Within HSE06 hybrid DFT, the point defect Ti_i in Ge4SeS3 (P-1) (an ordered alloy) (remark: this charge state isn't settled) is found to have a d_min(Ti–S), q = +3 of 2.37 Å, a d_min(Ti–S), q = +1 of 2.38 Å, a d_min(Ti–S), q = -1 of 2.41 Å and a d_min(Ti–S), q = -2 of 2.52 Å.

the reaction RuCl2(CO)3* → RuCl(CO)3* + Cl* on Ru(0001) precovered with 11.8 Si per nm² (1.02 nm² cell) was studied in rev-vdW-DF2 (remark: the layer has a lower arrangement that the search missed; an earlier saddle may be higher), where its Ru-Cl separation at the saddle point for the dissociating bond equals 3.55 Å, its imaginary frequency of the transition state (magnitude, rigid slab) equals 103 cm⁻¹, its total net Bader charge of the adsorbed species in the TS geometry equals -1.53 e and its ZPVE correction to the forward barrier height equals -0.01 eV.